Calculated properties

* zinc-blende Si0.5Ge0.5, H–Ga defect pair (H_i–Ga_Si), an ordered alloy, charge -1, spin 1/2, about Cs symmetry, nucleus: H with 1 Si at 1.58 Å and 1 Ge at 1.72 Å, part of the defect, 1.58 Å from the atom with the most spin: HSE06 hybrid DFT (remark: this charge is never the stable one; probably depends on the cell's size) ¹H principal hyperfine coupling constant (smallest in magnitude) -18.3 MHz, median-magnitude eigenvalue of A(¹H) -43.5 MHz, largest-magnitude principal value of the ¹H hyperfine tensor -43.6 MHz